First-principles data

CuSn4 (space group #125) / HSE06 (remark: doubtful: it includes the strain energy of another functional's geometry) / E_form 0.09 eV/atom
CsKTl2Se4 (space group #97) / r2SCAN / E_form -0.80 eV/atom
AgCu9 (space group #12) / PBEsol / E_form 0.04 eV/atom
Zr3Ti2Pt (space group #65) / r2SCAN / E_form -0.35 eV/atom
RuNiGaAl (space group #47) / AM05 / E_form -0.57 eV/atom
NbWSe2Te2 (space group #8) / r2SCAN+rVV10 / E_form -0.52 eV/atom
Ca5Zn4Ge (space group #123) / BEEF-vdW (remark: doubtful: it includes the strain energy of another functional's geometry) / E_form -0.32 eV/atom
Na2H6PtO6 (space group #147), 2D sheet, 1 layer thick / rVV10 / E_form -1.12 eV/atom
AgAuCuSn (space group #11) / PBEsol / E_form -0.04 eV/atom
CdHgSeTe (space group #8) / SOGGA / E_form -0.26 eV/atom
Ag7In3 (space group #12) / PBEsol / E_form -0.05 eV/atom
CoPt2Ni3 (space group #8) / LDA (remark: doubtful: it includes the strain energy of another functional's geometry) / E_form 0.03 eV/atom
HfTaNiSi2 (space group #12) / PET-OMat-S (machine-learned potential) / E_form -0.75 eV/atom
MgAgLa4HgSn (space group Pmmm) / r2SCAN+D3(BJ) / E_form -0.45 eV/atom
WMoCr (space group P4/nmm) / HSE06 (remark: doubtful: it includes the strain energy of another functional's geometry) / E_form 0.41 eV/atom
brannerite-type ZnV2O6 (space group C2/m) / LDA (remark: doubtful: it includes the strain energy of another functional's geometry) / E_form -2.42 eV/atom
Sc3Pt2Al (space group #71) / PBEsol / E_form -1.00 eV/atom
Rh6Zn5B (space group #71) / MACE-MPA-0 (machine-learned potential) / E_form -0.32 eV/atom
Ga4TeSeS2 (space group #6) / rVV10 / E_form -0.57 eV/atom
V3PtRh4 (space group #38) / PBEsol / E_form -0.41 eV/atom
Ti3CN2 (space group #129) / MACE-MPA-0 (machine-learned potential) / E_form -1.49 eV/atom
Au8Zn2Sn (space group #12) / SevenNet-l3i5 (machine-learned potential) / E_form -0.13 eV/atom
MgY2Sc (space group #123) / PET-MAD-S 1.6 (machine-learned potential) / E_form -0.01 eV/atom
Cu3TaSSe3 (space group R3m) / PBEsol / E_form -0.52 eV/atom